DD-PBE0 on HSE06 geometries gives a magnesium–nitrogen defect pair (Mg_B–N_B) in hexagonal boron nitride (at the measured lattice, charge 0, spin 1/2, about C1 symmetry, nucleus: B with 3 N at 1.44 to 1.47 Å, 2.46 Å from the atom with the most spin) an isotropic hyperfine parameter a for ¹¹B of -1.37 MHz, a ¹¹B anisotropic hyperfine constant b (A∥ = a + 2b) of 2.24 MHz, a nuclear quadrupole coupling constant of ¹¹B of 3.39 MHz and a site spin magnetisation (Voronoi-cell integration) of 0.043 electrons.